Calculated properties

Compound & Symmetry & Method & Remark & Energy of mixing from Cd3Hg2S2Te3 and Mg3Hg2S2Te3 in the Cm structure [meV/atom] \\
\hline
ordered Mg0.4Cd0.2Hg0.4S0.4Te0.6 & Cm & HSE03 & doubtful: it includes the strain energy of another functional's geometry & -2.652 \\